Calculated properties

| formula | space group | system | method | result |
|---|---|---|---|---|
| Sc₈CoIr | P1̄ | - | DFT-LDA | density of states within about 0.4 eV of the Fermi level 1.210 states/eV per atom |
| Ti | P6/mmm | +1.5% uniaxial strain along [0001], other dimensions held | HSEsol | density of states within about 0.2 eV of the Fermi level 0.483 states/eV per atom; mean Fermi velocity 2.330 10⁵ m/s; energy relative to the unstrained cell 3.869 meV/atom; uniaxial stress, positive in tension 4.543 GPa |
| Cu2InAlTeSe3 | P1 | - | HSE12s | computed smallest direct gap 1.565 eV |
| CoHgC₄N₄Se₃S | P1 | in the CdHgC₄N₄Se₃S lattice | DFT (PBEsol) | net moment 0.21 μB per atom |
| MgTaAu₂ | I4/mmm | - | PET-OMat-S (machine-learned potential) | lowest optical phonon at the zone centre (negative if imaginary) 72.91 cm⁻¹ |
| TaNbC₂ | Pmmn | - | PET-OMAD-S (machine-learned potential) | bulk modulus 290 GPa |
| MgCdO₂ | I4̄2d | - | r2SCAN meta-GGA | computed band gap 1.67 eV |
| CaCuN | P42/mmc | - | r2SCAN meta-GGA | volume 15.3 Å³ per atom |
| Cu2ZnSiS2Te2 | C2 | -1.5% biaxial strain in the (001) plane | DFT (PBEsol) | volume 21.1 Å³ per atom |
| Cs₂Sn₂Cl₅I | Amm2 | +1% (001) biaxial strain | mBEEF | volume 38.8 Å³ per atom |
| BiN₂F₅ | Immm | - | HSE06+D3(BJ) | volume 18.3 Å³ per atom |
| Au₂AgZn | R3̄m | - | r2SCAN+D3(BJ) | volume 16.3 Å³ per atom |
| LiHfIrPb | F4̄3m | - | r2SCAN meta-GGA | volume 17.2 Å³ per atom |
| ZrCo₂P₂ | P3̄m1 | - | DFT-LDA | density of states within about 0.2 eV of the Fermi level 0.815 states/eV per atom |
| W₈Al₃B | P422 | - | DFT (PBEsol) | longitudinal speed of sound in a polycrystal 5.284 km/s; transverse speed of sound in a polycrystal 2.822 km/s; elastic Debye temperature 386.2 K |
| LiLaTe2 | P-3m1 | - | PET-OMat-S (machine-learned potential) | energy of formation -1.35 eV per atom |